Formula  Space group  Functional  DOS near EF (about ±0.4 eV) [states/eV per atom]
monoclinic Nb2MoVS8  Pm  GGA-PBE  0.660